DFT results

With HSE, we obtain for BiMn5Te8 in P3m1 a computed band gap of 0.92 eV. Calculations on RbTl2InF6 in R-3 with HSE yield a magnetic moment of 0.00 μ_B/atom. Calculations on Tl2MnCl5 in P4/mmm with r2SCAN+U yield a largest atomic magnetic moment of 3.75 Bohr magnetons, a magnetisation μ0M of 0.00 T and an energy by which FM order is favored over the best competing order of -59 meV per magnetic atom. With GGA-PBE, we obtain for KMnCrF6 in F-43m a V/N of 14.8 A^3/atom. With r2SCAN+rVV10, we obtain for pyrite-type PtBi2 in Pa-3 a density of 13.34 g/cc, an energy relative to competing phases of 7 meV/atom, a cohesive energy per atom of 4.01 eV atom⁻¹ and a N(EF) of 0.268 per eV per atom. Experiment gives it a density of 13.526 g/cm³ (pyrite, 298 K). Calculations on SiO2 in F-43m with r²SCAN yield a magnetic moment of 0.00 μ_B/atom. With r2SCAN+rVV10, we obtain for Th4Sb3 in I-43d a magnetic moment of 0.26 μ_B/atom. Calculations on HgAsO3 in P-31m with HSE yield a computed minimum direct band gap of 2.86 eV. Calculations on TlAuBr3 in I4/mmm with HSEsol yield a magnetic moment of 0.00 μ_B/atom. With r2SCAN+U, we obtain for tetragonal SrCrO3 in P4/mmm a largest atomic magnetic moment of 1.62 Bohr magnetons, a magnetisation μ0M of 0.00 T and an energy by which FM order is favored over the best competing order of -62 meV per magnetic atom. Experiment gives SrCrO3 (P4/mmm) an ordered moment of 0.8 μB (tetragonal perovskite, for Cr, minority tetragonal phase). With HSE, we obtain for Pb2HfTiO6 in Pmm2 a formation enthalpy of -2.46 eV atom⁻¹. With r²SCAN, we obtain for CuRhTeSe3 in P-1 a V/N of 20.2 A^3/atom. With optB86b-vdW, we obtain for Cu2Br3Cl in P1 a magnetic moment of 0.00 μ_B/atom. With GGA-PBE, we obtain for Li2Ni2ZnGa3 in Pn-3m a formation enthalpy of -0.36 eV atom⁻¹. Calculations on PbAu2S2 in P41212 with DD-RSH-CAM with spin-orbit coupling yield a computed difference between the lowest direct and fundamental band gaps (E_dir − Eg) in DD-RSH-CAM of 0.00 eV. Calculations on Re3MnRu in C2/m with r²SCAN yield a density of 16.73 g/cc, a cohesive energy per atom of 6.44 eV atom⁻¹ and a N(EF) of 0.809 per eV per atom.